DFT results

cubic elemental ruthenium [Fm-3m], (111) biaxial tension, equal in-plane strains, zero out-of-plane normal stress | RPBE (remark: past the first instability in r2SCAN) | mean in-plane true stress (at 16% biaxial strain): 37.6 GPa
first-order saddle point on the gas-phase protolysis pathway from SiHCl3 + CH3CH2OH to SiCl3OCH2CH3 + H2, singlet-state reaction | ωB97X-D3(BJ) | H-H distance (forming bond): 1.11 Å | H-H Mayer bond order (forming bond): 0.37
otherwise H-covered Si(110), band of the wag of SiH2 bonded to Ge and Si (one mode per cell) at the reacting site after the step Si2H6(g) → Si2H5* + H* (at two bonded surface atoms (bare Si and bare Ge)), 1.3 nm² cell | PBEsol (remark: not checked against measurements; the product may have lower forms; rough, from few k-points) | infrared intensity (per cell, summed over both in-plane directions): 280 km/mol
AlP (space group F-43m) doped with 3.8×10²⁰ cm⁻³ C occupying 1.56% of the Al sublattice, periodic charge-neutral doping, pristine r2SCAN lattice constants, SOC not included | r2SCAN (remark: not checked against measurements) | share of the conduction band edge on C: 1.7 % | spin splitting of the conduction band edge (minority minus majority): 0.014 eV
C [Fd-3m], O on C's site next to a vacancy of C, net spin 0 μB at charge +2 and 1 μB at charge +1 | HISS (remark: may be a broken-symmetry spin state; such barriers missed their lab check, and real ones can be far lower) | classical capture barrier from the configuration-coordinate curves (hole capture at charge +1): 0.00 eV | Marcus capture barrier (hole capture at charge +1): 0.00 eV
Mo/o-ZrO2/Mo stack in short circuit ((001)-oriented Pca2_1 film, (110)-oriented metal), 8 cation planes thick, bcc Mo strained to fit the film, abrupt single-domain model, polarization counted from cubic fluorite, polarized from bottom to top, with one O moved from the film's outermost layer into the electrode at the top interface, one per 80 Å², neutral cell, planes counted from the interface that the polarization points away from | r2SCAN+rVV10 (remark: not checked against measurements) | defect-induced band shift relative to the Fermi level in cation plane 7: 0.07 eV | defect-induced band shift relative to the Fermi level in cation plane 8: 0.05 eV
alpha-beryllium monoxide, F dopant on an O site neighboring a vacant O site, most stable configuration on the diffusion path | PBEsol (remark: a rival form or path lies close; not checked against measurements) | lowest principal value of the elastic dipole (positive if it expands the crystal) (charge +1, Fermi level at the valence band top): -2.9 eV | middle principal value of the elastic dipole (positive if it expands the crystal) (charge +1, Fermi level at the valence band top): -2.0 eV | highest principal value of the elastic dipole (positive if it expands the crystal) (charge +1, Fermi level at the valence band top): 5.3 eV
perovskite BaZrO3 with 1 Ca substituting for Zr and 1 O vacancy per 8 formula units, cell relaxed to zero stress, most favorable configuration found, in space group Pm, pseudocubic coordinate system with a ≤ b ≤ c | r2SCAN+rVV10 (remark: this method missed its lab check; the cell is polar, so this may be a frozen ferroelectric's response) | soft-mode frequency along a: 103 cm-1 | soft-mode frequency along b: 127 cm-1 | soft-mode frequency along c: 132 cm-1 | soft-mode share of the ionic permittivity along a: 0.18 | soft-mode share of the ionic permittivity along b: 0.14 | soft-mode share of the ionic permittivity along c: 0.20
Ta2C [P-3m1], F trapped at a vacancy of Ta, F next to 3 Ta | r2SCAN (remark: rough, from a coarse k-mesh) | relaxation volume: 0.4 Å³
the reaction CH2CH2N(CH2)CH2* → CH2CHN(CH2)CH2* + H* on Al-terminated Ni2Al3(10-11) | rev-vdW-DF2 | C-H distance in the transition state (breaking bond): 1.62 Å | magnitude of the transition state's imaginary frequency (rigid slab): 648 cm-1 | net Bader charge on the adsorbate in the transition state: -2.10 e | zero-point correction to the forward barrier: -0.15 eV
tetragonal niobium monophosphide [I4_1md], freestanding (100) thin film (t = 0.67 nm), 4 atomic layers thick, top surface covered by an ordered oxygen overlayer at 2.6 atoms nm⁻² | PBEsol on rescaled r2SCAN geometries (remark: this method missed its lab check on elements' work functions) | work function (mean of the top and bottom faces): 4.77 eV
bare NiAl(110), ordered monolayer of the amine C12H27N (R-NH2 → RNH2*, R = dodecyl), 4.33 molecules per nm², 1 per cell | rev-vdW-DF2 (remark: this kind of calculation missed its lab check; such changes were mostly too negative) | change in work function on coating: -2.90 eV